First-principles data

Crystal & Space group & Theory & Remark & Result \\
\hline
(107) Y2W5O2 surface & I4/mmm & r2SCAN+rVV10 & - & vacuum work function 3.96 eV \\
CsAgS & P4/nmm & rev-vdW-DF2 & - & net magnetic moment μ 0.00 μ_B/atom \\
TlSe-type thallium indium ditelluride & - & r2SCAN+rVV10 & - & net magnetic moment μ 0.00 μ_B/atom \\
Tm15Co16Ni17 & F-43m & r2SCAN & 4f moments left out & net magnetic moment μ 0.44 μ_B/atom \\